Calculations on tetragonal MnRuAl3 (space group I4mm, #107) (partner: MgO(001), face: (0 0 1)) with a learned potential, on a structure that it relaxed and DFT didn't yield a work of adhesion to MgO(001) by a learned potential, on a structure that it relaxed and DFT didn't of 1.95 J/m² and a wetting ratio with MgO(001) by a learned potential, on a structure that it relaxed and DFT didn't of 0.63.